First-principles data

Within PBE+D3(BJ), Sb2SSeI2 (Pmn21) is found to have a length of lattice vector a of 4.081 angstrom, a unit-cell edge length b of 8.548 angstrom, a c-axis lattice parameter of 10.25 angstrom, a density of 5.649 g/cc, a mean nearest-neighbor separation of 2.764 angstrom and a distance from sulfur to the closest atom in its first coordination shell of 2.507 angstrom.